First-principles data

WC gives Mn2Ge (P63/mmc, No. 194) (-0.5% biaxial strain in the (0001) plane) a calculated band gap E_g of 0.0 eV.

SG4 predicts that Cu2CdGeSeTe3 (Cm) has a calculated band gap E_g of 0.0 eV.

mBJ predicts that AlZnScO4 (R3m, No. 160) (-3.6% uniaxial strain along [0001], other dimensions held) has a calculated band gap E_g of 5.1 eV.

HSE predicts that RbMg4SbBi2 (P4/mmm, No. 123) has a calculated band gap E_g of 1.3 eV.

HSE predicts that NiCuSn4 (P4/mmm) (+3.6% shear strain between [110] and [001]) has a calculated band gap E_g of 0.0 eV.

r²SCAN predicts that ordered In0.8Al0.2As0.2P0.8 (R3m, No. 160) has a calculated band gap E_g of 1.0 eV.

HSE gives PtRuO4 (Cmmm, No. 65) (-1.2% biaxial strain in the (001) plane) (remark: doubtful: the run may have ended in a false, metastable or unconverged electronic or spin state) a calculated band gap E_g of 0.0 eV.

evGW@r²SCAN gives SiCl2 (Pnma) a calculated band gap E_g of 4.6 eV.

HSE12s gives ZnAuPd (I4mm, No. 107) (remark: doubtful: it relaxed to a cell whose proportions differ from the given one's by over 8%) a calculated band gap E_g of 0.0 eV.

r²SCAN gives TiHfOS (R3m, No. 160) a calculated band gap E_g of 0.0 eV.

HSE gives Al4NP2As (Amm2, No. 38) a calculated band gap E_g of 0.0 eV.

AM05 predicts that ZrBi2O5 (Cmc21, No. 36) (on the lattice of Bi2TiO5) has a calculated band gap E_g of 2.4 eV.